DFT results

Compound & Symmetry & System & Method & Remark & Result \\
\hline
PbZnSeTe & - & sheet, two layers, turned 180°, Se over a hollow & LDA & doubtful & EA 4.88 eV \\
AgAuF₄ (silver gold fluoride) & Pmmm & superlattice with a 1 + 1 repeat & SCAN+rVV10 & - & calculated band gap 0.00 eV \\